Within DFT-PBEsol, Y-site Lu (LuY) (14-fold site) in IrY4Mg3 in P4/mmm, #123 (substituted fraction x = 1/16) is found to have a substitution energy of 0.14 eV. Within HSE06+D3(BJ), P-site Se (SeP) in Zr5P2S4 in R-3m, #166 (substituted fraction x = 1/6) (remark: doubtful: it includes the strain energy of another functional's geometry) is found to have a substitution energy of 0.52 eV. Si substituting for As in FrK2As in Fm-3m (1 in 8) was studied in MS1 (remark: doubtful: it includes the strain energy of another functional's geometry), where its substitution energy equals 2.74 eV. Sb substituting for P in LiHAlPO5 in P-1 (1 in 4) was studied in DFT-r2SCAN, where its substitution energy equals 5.52 eV. Li substituting for Ga in Fe4GaAl5 in P4/mmm (1 in 4) was studied in DFT-r2SCAN (remark: doubtful), where its substitution energy equals -1.58 eV. Y-site Hf (HfY) in Al3AuY3Ge2 in P31m, #157 (substituted fraction x = 1/9) was studied in optB88-vdW (remark: doubtful: it includes the strain energy of another functional's geometry), where its substitution energy equals 1.29 eV. Pu-site Sc (ScPu) in Al2Pd5Pu in C2/m, #12 (substituted fraction x = 1/4) was studied in DFT (LDA) (remark: doubtful: it includes the strain energy of another functional's geometry), where its substitution energy equals -1.42 eV. Within r2SCAN+SOC, Mo-site Nb (NbMo) (site 2 of 4) in Mo7Ti in P4/mmm, #123 (substituted fraction x = 1/28) is found to have a substitution energy of -0.12 eV. Zn-site Ni (NiZn) in ZnPdLaGe2 in I-4m2, #119 (substituted fraction x = 1/5) was studied in DFT-HSE06, where its substitution energy equals -0.08 eV. Sb-site Ge (GeSb) (site 2 of 2) in Ag2KRb3Sb2 in Pm, #6 (substituted fraction x = 1/8) was studied in SevenNet-l3i5 (machine-learned potential), where its substitution energy equals 1.51 eV. Within DFT-HSE06, Ru substituting for Ir in IrN2 in P21/c (1 in 12) (remark: doubtful: it includes the strain energy of another functional's geometry) is found to have a substitution energy of 0.31 eV. As-site S (SAs) in K2SiAs2 in Ibam, #72 (substituted fraction x = 1/12) was studied in DFT-r2SCAN, where its substitution energy equals 0.00 eV.